DFT results

Measurements on SnS2 (2H, P-3m1) find a band gap of 2.2 eV (indirect). At the HSE06@PBE level, tin disulfide (Fd-3m) shows a theoretical bandgap of 2.0 eV.
At the PBEsol+D3(BJ) level, Al2B4N5As (P3m1) (at 6 GPa) shows a theoretical bandgap of 0.0 eV.
At the HSE06 level, Mg2SnGeO6 (R3) (external pressure of 4 GPa) shows a theoretical bandgap of 5.1 eV.
According to revPBE, Cs2PbSnBr6 (P4/mmm) has a theoretical bandgap of 1.1 eV.
According to LDA, the tungsten chromium aluminum nitride W2CrAlN2 (P4mm) has a theoretical bandgap of 0.0 eV.
According to PBE+D3, InBSb2 (R3m) has a theoretical bandgap of 0.0 eV.
According to HSE06@PBE, HfGeSi2O8 (Pmmm) (external pressure of 5 GPa) has a theoretical bandgap of 3.7 eV.
At the PBE level, the magnesium zinc telluride MgZn2Te3 (Pmm2) shows a theoretical bandgap of 1.3 eV.
At the PBE level, the hafnium molybdenum tin oxide HfMo2SnO8 (P-4m2) shows a theoretical bandgap of 0.0 eV.
According to HSE06@PBE, ilmenite-type zinc metagermanate (external pressure of 3 GPa) has a theoretical bandgap of 4.4 eV.
According to PBEsol, HfGeZrTiO8 (I-4) has a theoretical bandgap of 3.2 eV.
At the HSE06 level, Mg2Ni3O8 (P63mc) shows a theoretical bandgap of 2.0 eV.